Formula  Space group  Case  Theory  Remark  sum of Mg atomic spin populations [electrons]  sum of Si atomic spin populations [electrons]
diamond cubic Si  Fd-3m  interstitial Mg, charge +1, spin 1/2, about Td symmetry  PBEsol on HSE06 geometries  probably depends on the cell's size; sensitive to the k-mesh  0.08  0.92